LDA gives Mg$_4$I$_5$Br$_3$ (Cm) (remark: doubtful: it includes the strain energy of another functional's geometry) a mixing enthalpy with respect to P-3m1 MgBr$_2$ and P-3m1 MgI$_2$ of 13.15 meV atom⁻¹.